First-principles data

Al2NP (P-4m2), neutral interstitial copper, cell size N_atoms = 32 by rev-vdW-DF2 -> N(E) within ~0.4 eV of E_F 0.075 states/eV per atom
TlAuSe (C2/m), selenium-site bismuth, site fraction 1/12 by DFT-PBEsol -> N(E) within ~0.4 eV of E_F 0.162 states/eV per atom
Pt2Cu3 (P4_2/m), platinum-site gold, site fraction 1/12 by HSE12s -> N(E) within ~0.4 eV of E_F 0.288 states/eV per atom
Zr4InN2 (Cmcm), neutral vacant nitrogen site, cell size N_atoms = 28 by DFT-PBEsol (remark: doubtful: it relaxed to a cell whose proportions differ from the given one's by over 8%) -> N(E) within ~0.4 eV of E_F 0.487 states/eV per atom
Y4Zn3In (R-3m), Hg substituting for In, 1 in 4 by BEEF-vdW -> N(E) within ~0.4 eV of E_F 0.851 states/eV per atom
URuSi (Pnma) by DFT (LDA) (remark: doubtful: the cells may be in different spin or electronic states, so their differences needn't come from the stated change) -> N(E) within ~0.4 eV of E_F 1.535 states/eV per atom
Nb (P6_3/mmc), substitutional vanadium (16-fold site), site fraction 1/36 by DFT-PBEsol -> N(E) within ~0.4 eV of E_F 0.867 states/eV per atom
UNiAs2 (P4/nmm), neutral interstitial hydrogen, cell size N_atoms = 32 by DFT-PBEsol -> N(E) within ~0.4 eV of E_F 1.466 states/eV per atom, spin polarization near E_F 2.31 %, total magnetization of the cell 0.455 μB, max. atomic spin moment m_s 1.504 μB